compound  space group  case  functional  remark  result
gaseous MnO2Cl  -  name: chlorodioxomanganese  ωB97X-D3(BJ)  a ground state's spin is unsure  harmonic frequency ω_1 (of 6 modes, lowest first) 132 cm⁻¹; harmonic frequency ω_2 (of 6 modes, lowest first) 188 cm⁻¹; harmonic frequency ω_3 (of 6 modes, lowest first) 320 cm⁻¹; harmonic frequency ω_4 (of 6 modes, lowest first) 490 cm⁻¹; harmonic frequency ω_5 (of 6 modes, lowest first) 1082 cm⁻¹; harmonic frequency ω_6 (of 6 modes, lowest first) 1136 cm⁻¹
α-cristobalite SiO2(101) with 4.9 NH2 per nm²  -  band of the antisymmetric Hf-Cl stretch of Cl bonded to Hf (one mode per cell) at the reacting site after the step N-H* + HfCl4 → N-HfCl3* + HCl, 1.6 nm² cell  DFT-PBEsol  such values missed their lab check in r2SCAN+rVV10; one of several forms of this termination; the product may have lower forms; less sure, as it couples to atoms that were held  vibrational frequency in the harmonic approximation 309 cm⁻¹
monoclinic HfO2  P21/c  S on O's site next to interstitial H, charge +3, at a 3-fold site of O, C1 symmetry, local vibrational mode: the highest of 2, mainly a stretch of O-H  DFT (r2SCAN)  -  vibrational frequency in the harmonic approximation 3511 cm⁻¹; wavenumber ν̃ in the harmonic approximation for ²H on the defect's H site 2552 cm⁻¹; harmonic LVM frequency with one ¹⁶O located 0.98 Å from the defect H replaced by ¹⁸O 3500 cm⁻¹
gaseous NbO2Br⁻  -  doublet, anion of: bromodioxoniobium  ωB97X-D3(BJ)  -  harmonic frequency ω_1 (of 6 modes, lowest first) 83 cm⁻¹; harmonic frequency ω_2 (of 6 modes, lowest first) 129 cm⁻¹; harmonic frequency ω_3 (of 6 modes, lowest first) 215 cm⁻¹; harmonic frequency ω_4 (of 6 modes, lowest first) 339 cm⁻¹; harmonic frequency ω_5 (of 6 modes, lowest first) 913 cm⁻¹; harmonic frequency ω_6 (of 6 modes, lowest first) 970 cm⁻¹
clean Si(111)-2×2 with adatoms  -  band of the Si-Si stretch of SiH2 bonded to C and Si (mixed with the motion of the slab's own bonds; one mode per cell) at the reacting site after the step SiH3CH3(g) → SiH2CH3* + H* (at an adatom and the nearest rest atom (bare Si and bare Si)), cell area 1.5 nm²  DFT-PBEsol  the product may have lower forms  vibrational frequency in the harmonic approximation 438 cm⁻¹
gaseous OsF2⁻  -  quartet, anion of: osmium difluoride  ωB97X-D3(BJ)  -  harmonic frequency ω_1 (of 4 modes, lowest first) 164 cm⁻¹; harmonic frequency ω_2 (of 4 modes, lowest first) 165 cm⁻¹; harmonic frequency ω_3 (of 4 modes, lowest first) 562 cm⁻¹; harmonic frequency ω_4 (of 4 modes, lowest first) 575 cm⁻¹
hydroxylated bixbyite In2O3(111), with 3.4 bridging OH per nm²  -  band of the skeletal bend at Si bonded to three C and O (mixed with the skeletal bend at In bonded to six O; the lower in wavenumber of 2 such; one mode per cell) at the reacting site after the step O-H* + SiMe3(NMe2) → O-SiMe3* + HNMe2, 1.8 nm² cell  DFT-PBEsol  such values missed their lab check in r2SCAN+rVV10; the product may have lower forms; less sure, as it couples to atoms that were held  vibrational frequency in the harmonic approximation 289 cm⁻¹
gaseous PO2Br⁺  -  doublet, cation of: bromodioxophosphorus  ωB97X-D3(BJ)  -  harmonic frequency ω_1 (of 6 modes, lowest first) 110 cm⁻¹; harmonic frequency ω_2 (of 6 modes, lowest first) 258 cm⁻¹; harmonic frequency ω_3 (of 6 modes, lowest first) 329 cm⁻¹; harmonic frequency ω_4 (of 6 modes, lowest first) 454 cm⁻¹; harmonic frequency ω_5 (of 6 modes, lowest first) 897 cm⁻¹; harmonic frequency ω_6 (of 6 modes, lowest first) 1460 cm⁻¹
hydroxylated α-Al2O3(0001), with 15.3 bridging OH per nm²  -  gain peak (mostly the O-H stretch of OH bonded to two Al; the lower in wavenumber of 2 such) in the infrared difference spectrum (after less before, reacting groups only, field normal to the surface, 20 cm-1 line width) of the step O-H* + O-HfCl3* → (O)2HfCl2* + HCl (earlier: HfCl4 binds at O-H and loses Cl as HCl), 1.4 nm² cell  r2SCAN+rVV10  such values missed their lab check in r2SCAN+rVV10; the product may have lower forms  vibrational frequency in the harmonic approximation 3775 cm⁻¹
β-Si3N4(0001) with 6.0 NH2 and 6.0 NH per nm²  -  band of the C-H stretch of CH3 bonded to N (the higher in wavenumber of 2 such; 2 modes per cell) at the reacting site after the step N-H* + SiMe3(NMe2) → N-SiMe2(NMe2)* + CH4, 1.5 nm² cell  DFT-PBEsol  such values missed their lab check in r2SCAN+rVV10; the product may have lower forms  intensity-weighted band center in the harmonic approximation 2910 cm⁻¹
diamond-cubic germanium  -  P(Ge)-Fᵢ complex, at the measured lattice, charge 0, C3v symmetry, local vibrational mode: the highest of 2, 2-fold degenerate  DFT-PBEsol  the cell may be too small  harmonic mode frequency ω (64-site supercell, Brillouin zone sampled at one point) 331 cm⁻¹
indium gallium zinc oxide  P2/m, No. 10  N(O)-Hᵢ complex, Ga and Zn ordered in rows, charge 0, Cs symmetry, local vibrational mode: the highest of 3, mainly a stretch of N-H  DFT (r2SCAN)  -  vibrational frequency in the harmonic approximation 3516 cm⁻¹; wavenumber ν̃ in the harmonic approximation for ²H on the defect's H site 2558 cm⁻¹; harmonic vibrational frequency with the defect's ¹⁴N replaced by ¹⁵N 3509 cm⁻¹
GaN(0001) with 0.75 ML OH and 0.25 ML H₂O on the top-layer Ga atoms  -  band of the O-H stretch of hydrogen-bonded OH2 bonded to Ga (the 4th highest in wavenumber of 5 such; 2 modes per cell), cell area 1.0 nm²  r2SCAN+rVV10  the slab has an unscreened polarization field  intensity-weighted band center in the harmonic approximation 2795 cm⁻¹; harmonic wavenumber after deuteration (H → D) 2043 cm⁻¹
4H-carborundum  -  Cl(C)-Hᵢ complex, 4H polytype, charge +1, C1 symmetry, local vibrational mode: the highest of 3, mainly a stretch of Si-H  PBEsol at r2SCAN's lattice  -  vibrational frequency in the harmonic approximation 2186 cm⁻¹
gaseous BiH3⁺  -  doublet, rearranged, cation of: bismuth trihydride  ωB97X-D3(BJ)  -  harmonic frequency ω_1 (of 6 modes, lowest first) 210 cm⁻¹; harmonic frequency ω_2 (of 6 modes, lowest first) 512 cm⁻¹; harmonic frequency ω_3 (of 6 modes, lowest first) 602 cm⁻¹; harmonic frequency ω_4 (of 6 modes, lowest first) 886 cm⁻¹; harmonic frequency ω_5 (of 6 modes, lowest first) 1948 cm⁻¹; harmonic frequency ω_6 (of 6 modes, lowest first) 4009 cm⁻¹
gaseous WH2F  -  name: fluorodihydridotungsten  ωB97X-D3(BJ)  -  harmonic frequency ω_1 (of 6 modes, lowest first) 262 cm⁻¹; harmonic frequency ω_2 (of 6 modes, lowest first) 461 cm⁻¹; harmonic frequency ω_3 (of 6 modes, lowest first) 636 cm⁻¹; harmonic frequency ω_4 (of 6 modes, lowest first) 710 cm⁻¹; harmonic frequency ω_5 (of 6 modes, lowest first) 1980 cm⁻¹; harmonic frequency ω_6 (of 6 modes, lowest first) 1995 cm⁻¹
monoclinic gallium sesquioxide  -  F(O)-Hᵢ complex, charge 0, at a 3-fold site of O, C1 symmetry, local vibrational mode: the highest of 3, mainly a stretch of Ga-H  RPBE at r2SCAN's lattice  rough, as the stretch pulls hard on its neighbours  vibrational frequency in the harmonic approximation 1779 cm⁻¹
gaseous Ga(SH)⁺  -  doublet, cation of: (sulfanyl)gallium  ωB97X-D3(BJ)  -  harmonic frequency ω_1 (of 3 modes, lowest first) 326 cm⁻¹; harmonic frequency ω_2 (of 3 modes, lowest first) 646 cm⁻¹; harmonic frequency ω_3 (of 3 modes, lowest first) 2688 cm⁻¹
hafnium(IV) silicate  I4₁/amd, No. 141  point defect P(Si), charge +1, D2d symmetry, local vibrational mode: the only one  PBEsol at r2SCAN's lattice  its lab check passed, but had no case like this; may lie within the host's longitudinal optical band  vibrational frequency in the harmonic approximation 1116 cm⁻¹
diamond (111) face with all top-layer carbon atoms singly terminated by hydrogen  -  band of the symmetric Si-C stretch of CH3 bonded to Si (one mode per cell) at the reacting site after the step C-H* + SiMe3(NMe2) → C-SiMe3* + HNMe2, cell area 0.9 nm²  DFT-PBEsol  the product may have lower forms  vibrational frequency in the harmonic approximation 630 cm⁻¹